Si, Au$_{Si}$, charge state +1 by GGA-PBEsol (remark: rough, as its electronic state depends on the k-points; the force constants are rough; sensitive to a small gap between the defect's levels) -> Au–Si stretching force constant for the 4 nearest Si neighbors 5.7 eV/Å²